DFT results

At the r2SCAN+rVV10 level, r-BN (No. 160) (uniaxially strained by +1% along [11-20]) shows an energy relative to the unstrained cell of 2.299 meV/atom and a uniaxial stress, positive in tension of 8.683 GPa.
At the GGA-PBEsol level, Cd3Hg2S5 (R3m) (-3% uniaxial strain along [0001]) shows an energy relative to the unstrained cell of 4.609 meV/atom and a uniaxial stress, positive in tension of -1.913 GPa.
At the r2SCAN+rVV10 level, TiNi2 (No. 63) (uniaxially strained by +2% along [010]) shows an energy relative to the unstrained cell of 2.355 meV/atom and a uniaxial stress, positive in tension of 3.191 GPa.
According to r2SCAN+rVV10, Sc2GeSb2Te7 (No. 164) (ε_biax = +2% in the (0001) plane) has an energy relative to the unstrained cell of 6.170 meV/atom and a mean in-plane stress, positive in tension of 1.567 GPa.
According to r²SCAN, WAlO4 (No. 12) (+1% biaxial strain in (010), no Poisson relaxation) has an energy relative to the unstrained cell of 3.769 meV/atom and a mean in-plane stress, positive in tension of 5.948 GPa.
According to vdW-DF3-opt2, pseudobrookite-type Al2TiO5 (uniaxially strained by +2% along [001]) has an energy relative to the unstrained cell of 2.619 meV/atom and a uniaxial stress, positive in tension of 4.006 GPa.
According to GGA-PBEsol, Zn4InGaO7 (P63/mmc) (-1.2% biaxial strain in the (11-20) plane) has an energy relative to the unstrained cell of 2.295 meV/atom and a mean in-plane stress, positive in tension of -2.572 GPa.
According to GGA-PBEsol, M'-YTaO4 (No. 13) (-1.5% biaxial strain in (010), no Poisson relaxation) has an energy relative to the unstrained cell of 7.737 meV/atom and a mean in-plane stress, positive in tension of -7.068 GPa.
According to r2SCAN+D3(BJ), LiSO3F (C2/m) (-0.75% biaxial strain in the (001) plane) has an energy relative to the unstrained cell of 0.262 meV/atom and a mean in-plane stress, positive in tension of -0.448 GPa.
At the GGA-PBEsol level, Cu2ZnZrSe4 (No. 121) ([001], [100] shear strain component = +1.5%) shows an energy relative to the unstrained cell of 0.160 meV/atom and a shear stress of 0.153 GPa.
At the PET-OMat-S (machine-learned potential) level, high-temperature Ru2Ge3 (ε_biax = -1.5% in the (001) plane) shows an energy relative to the unstrained cell of 7.957 meV/atom and a mean in-plane stress, positive in tension of -5.681 GPa.
According to r2SCAN+D4, Ba2ZnH6 (No. 164) (ε_biax = -1.2% in the (0001) plane) has an energy relative to the unstrained cell of 1.427 meV/atom and a mean in-plane stress, positive in tension of -1.470 GPa.